Formula & Space group & Theory & Average of the 2 shortest interatomic distances from the Ge site [Å] \\
\hline
Ge2H8N2 & P21/c & HSE06+D3 & 1.530 \\